tungsten-doped α-Ga2O3, R-3c, with W substituting for 1.56% of the Ga atoms (6.5×10²⁰ /cm³), neutral dopants in a periodic supercell, undoped r2SCAN lattice parameters, without SOC; LAK on r²SCAN geometries (remark: not checked against measurements); tungsten character of the conduction band edge: 0.9 %; difference in conduction band edge energy between spin channels (minority minus majority): 0.018 eV
molecular O2 trapped interstitially in an amorphous In/Ga/Zn oxide, In:Ga:Zn = 2:1:2, adjacent to a void, where the charge 0 state is a triplet O2 molecule with no metal bound to either O, Fermi energy at the conduction band edge, relative to gaseous O2; HSE (remark: a learned potential made the glass; not checked against measurements, and a related check on crystals missed; without dispersion; one site in one model); defect formation energy E^f[X^q] for q = -1: 0.92 eV; defect formation energy E^f[X^q] for q = -2: -0.10 eV
niobium diffusion in the Mo lattice; GGA-PBEsol (remark: the same calculation in r2SCAN missed its lab check); overall diffusion activation energy (migration plus any defect formation): 4.26 eV
amorphous indium zinc oxide with an atomic In:Zn ratio of 1:1, O atom (bonded to 2 In and 1 Zn; 2.57 Å from the defect) at interstitial H (charge -1; as H on metal; nearest metals Zn at 1.6 Å, In at 1.9 Å, Zn at 2.2 Å, In at 3.2 Å and In at 3.2 Å); r²SCAN (remark: such values missed their lab check; a learned potential made the glass; usually not the lowest form at this charge); NQCC C_Q for ¹⁷O: 5.21 MHz; EFG asymmetry parameter η: 0.10
step in which adsorbed cyclo[CH(SiH)CHCHCHCH] gives up H to the Mo/Si-terminated MoSi2(110) surface of tetragonal MoSi2, leaving cyclo[CH(Si)CHCHCHCH]*; harmonic transition-state theory on optB88-vdW//rev-vdW-DF2 (remark: the same calculation in rev-vdW-DF2 missed its lab check on barriers); log10 kf(200 °C) in s⁻¹: 8.3; log10 kf(300 °C) in s⁻¹: 9.3; log10 kf(400 °C) in s⁻¹: 10.1; 300 °C reverse rate constant per site at unit coverages, log10(k/s⁻¹): 10.1
WC [P-6m2], randomly placed Ta atoms on W sites, 2.9 per 100 lattice sites, or 6% of the W sites, atoms at rest, averaged over directions; PBEsol + Kubo-Greenwood (remark: the extrapolation to zero broadening is over 20% unsure); residual resistivity ρ0: 8.3 uOhm cm; concentration-normalised residual resistivity of the defects: 2.8 μΩ cm per % of sites
bare Cu2O(111), surface Cu atom (bonded to O; 1.1 Å below the adsorbate-free surface's top heavy atom; one of 2 alike) beside reacted NF3 (split into NO (with O from the slab, with no bond to the surface) and 3 × F (on Cu)), coverage 0.81 per nm²; r²SCAN on r²SCAN+rVV10 geometries (remark: another termination may be more stable; the surface is metastable, as it has a lower form; includes a rearrangement of the slab; other products may be lower); ground-state Bader charge of Cu: 0.34 e; initial-state Cu 2p3/2 CLS range over like atoms (max − min): 0.25 eV
MgO [Fm-3m], B on Mg's site next to Sc on Mg's site, in its lowest form at each charge; HSE (remark: the supercell may bias an open shell's anisotropy; not checked against measurements); defect level E(+2/+1) − Ev, hydrostatic strain with ΔV/V₀ = -1.5%: 5.311 eV; defect level E(+2/+1) − Ev, hydrostatic strain with ΔV/V₀ = +1.5%: 5.380 eV; thermodynamic transition level +2/+1 above the valence band edge for -2% biaxial strain on (001), in the most stable defect orientation: 5.235 eV; thermodynamic transition level +2/+1 above the valence band edge for +2% biaxial strain on (001), in the most stable defect orientation: 5.381 eV; thermodynamic transition level (+2/+1) relative to the valence band maximum, uniaxial stress along [110] giving -1% strain, energetically preferred orientation: 5.290 eV; thermodynamic transition level (+2/+1) relative to the valence band maximum, uniaxial stress along [110] giving +1% strain, energetically preferred orientation: 5.304 eV
the reaction CH3NH* → CH3N* + H* on Al-terminated D023-ZrAl3(110); rev-vdW-DF2 (remark: not checked against measurements); ΔrE for separately adsorbed species: 0.22 eV
bare Pd(111), surface Pd atom (bonded to 9 Pd, and to O of the adsorbate; 0.1 Å above the adsorbate-free surface's top heavy atom) beside intact adsorbed iPrOH, coverage 0.95 per nm²; r²SCAN on r²SCAN+rVV10 geometries; ground-state Bader charge of Pd: 0.10 e; Bader charge on Pd in the core-hole state, including the charge of the hole: 0.26 e
α-quartz GeO2 [P3121], F on O's site next to a vacancy of Ge, charge -3, atom: Ge with 1 F at 1.72 Å and 3 O at 1.74 to 1.75 Å, 1.7 Å from the defect; PBEsol ΔSCF on r²SCAN geometries (remark: such values missed their lab check; an unsure alignment); ΔEB(Ge 2p) relative to the perfect crystal: -0.89 eV
supported Mn_6 cluster on a single layer of MoSe2, lowest-lying isomer found, unreacted with the support; r²SCAN+rVV10 (remark: this method missed its lab check; rests on an intact structure that is metastable against reacting with the surface; its magnetic state differs between methods); binding energy relative to separate adsorbed clusters of 4 and 2 atoms (positive if bound): 1.87 eV; binding energy relative to separate adsorbed clusters of 3 and 3 atoms (positive if bound): 1.83 eV
magnesium zinc oxide MgZnO2 [No. 26], S substitutional on O, ordered alloy, lattice site 2a, coordination shell Mg ×2, Zn ×2 at avg. 1.98 Å; r²SCAN with HSE06 band edges (remark: a further charge may be stable); highest thermodynamically stable charge state: 2 e; lowest charge state that is stable: 0.00 e
surface reaction Ir(CH2CHCH2)(CO)3_ads → Ir(CO)3_ads + CH2CHCH2_ads on Ir(211) with a H precoverage of 5.5 × 10¹⁴ atoms/cm², periodic surface cell of 1.82 square nanometres; harmonic transition-state theory on optB88-vdW//rev-vdW-DF2 (remark: the same calculation in rev-vdW-DF2 missed its lab check on clean surfaces' barriers; an adsorbed state may be short-lived; it may split as it lands; the barrier may be far too high, as the path may not begin at the reactant's lowest pose; may be too fast, as any rise to the separated fragments isn't counted); log10 kf(200 °C) in s⁻¹: 7.4; log10 kf(300 °C) in s⁻¹: 8.3; log10 kf(400 °C) in s⁻¹: 8.9
aluminium arsenide (AlAs) [No. 216], under uniaxial compression along [111], all other stress components relaxed; r²SCAN; Al-As bond length (most elongated or least shortened bond) under a compressive strain of 0%: 2.457 Å; Al-As bond length (most elongated or least shortened bond) under a compressive strain of 0.8%: 2.456 Å; Al-As bond length (most elongated or least shortened bond) under a compressive strain of 2%: 2.453 Å; Al-As bond length (most elongated or least shortened bond) under a compressive strain of 4%: 2.450 Å; Al-As bond length (most elongated or least shortened bond) under a compressive strain of 6%: 2.446 Å; Al-As bond length (most elongated or least shortened bond) under a compressive strain of 8%: 2.444 Å
hydroxylated α-cristobalite SiO2(101) (single silanols, 4.9 OH/nm²), band of the bend of OH bonded to Hf and Si (one mode per cell) at the reacting site after the step O-Hf(NEtMe)(OH)2* + H2O → O-Hf(OH)3* + HNEtMe (earlier: Hf(NEtMe)4 binds at O-H and loses NEtMe as HNEtMe, then H2O replaces the grafted group's NEtMe with OH, releasing HNEtMe (twice)), slab model with a cell area of 1.6 nm²; rev-vdW-DF2 (remark: such values missed their lab check in r2SCAN+rVV10; the product may have lower forms); harmonic wavenumber: 976 cm⁻¹
surface-fluorinated monoclinic HfO2(-111) (F coverage: 18.3 atoms/nm²), ligand transfer F* + Htfac → tfac* + HF (tfac = trifluoroacetylacetonate), which hands tfac to a top Hf atom (originally bonded to 5 F and 3 O), in-plane supercell area: 1.31 nm2; rev-vdW-DF2//r²SCAN+rVV10 (remark: r2SCAN+rVV10 missed its lab check on barriers; the barrier may be largely the molecule's release from another site; the starting site has a lower form; the surface is metastable, as it has a lower form); activation energy from the adsorbed state: 1.61 eV; transition state energy with respect to the separated reactants: 0.84 eV; barrier for the reverse step, starting from the adsorbed products: 0.06 eV
tetragonal strontium titanium trioxide [No. 140], Pt substitutional on Ti, charge -1, spin 1/2, about C1 symmetry, nucleus: Ti with 6 O at 1.81 to 2.06 Å, 3.94 Å from the atom with the most spin; HSE (remark: some of the distortion may be the host's own); N↑ − N↓ in the atom's Voronoi cell: 0.049 electrons; s-projected spin magnetization within the atom's PAW sphere: 0.003 electrons; p-orbital spin population in the atom's PAW sphere: 0.005 electrons; d contribution to the site's PAW-sphere spin magnetisation: 0.051 electrons
clean (111) surface of aluminum, F atom (in F4Mo; bonded to Mo) of reacted MoF6 (split into F4Mo (on Al) and 2 × F (on Al)), 0.91 nm⁻² coverage; r²SCAN+rVV10 (remark: other products may be lower); r(F-Mo): 1.85 Å; vertical offset Δz from the highest non-H atom of the pre-adsorption surface: 2.9 Å
F adsorbed on clean Si(111)-2×2 (adatom and rest-atom structure), 3.9 atoms/nm², reaction 1/2 F2(g) → F(surface), in-plane supercell area: 1.53 nm2; rev-vdW-DF2//r²SCAN+rVV10 (remark: r2SCAN+rVV10 missed its lab check on metals); coverage-averaged reaction energy, 0 → this coverage: -4.57 eV; mean differential reaction energy over the coverage step from 2.6 per nm² to this coverage: -4.45 eV
(0001) face of bare cobalt, ordered monolayer of the thiol C12H10S (R-SH → RS* + ½ H2, R = biphenyl-4-yl), Γ = 3.81 molecules nm⁻², 2/cell; BEEF-vdW on rev-vdW-DF2 geometries (remark: not checked against measurements; uncertain by about 0.2 μB); ΔM_spin of the FM slab upon adsorption: -0.5 μB per molecule
gas-phase dissociation SiMe3(OAc) → SiMe3 + OAc; CCSD(T)//ωB97X-D3(BJ) (remark: not checked against measurements); ΔE_diss(0 K): 5.36 eV
free monolayer of h-BN, one impact of a neutral 25 eV Ar atom, incident along the normal, aimed at a point 0.1 Å from the highest B atom, on a line that passes 0.10 Å from B at the top and 1.38 Å from N at the top, slab at 0 K; r²SCAN molecular dynamics (remark: not checked against measurements; one trajectory, not a mean); reflected Ar kinetic energy: 0.83 eV; ratio of outgoing to incoming kinetic energy for scattered argon: 3.3 %; θf (scattered Ar, from normal): 1 deg; scattering angle θ of reflected argon (from the direction of incidence): 179 deg
a shorted capacitor of monoclinic (P21/c) HfO2 (001) between Rh(110) electrodes, 8 cation planes thick, clamped to the polar phase's lattice, twofold axis a along the polar phase's long axis, fcc Rh strained to fit the film, abrupt single-domain model; RPBE on r²SCAN+rVV10 geometries (remark: the same calculation in HSE06 missed its lab check); mean of the top- and bottom-electrode barrier heights for electrons: 1.58 eV; valence band offset to the electrode Fermi level, averaged over both interfaces: 2.65 eV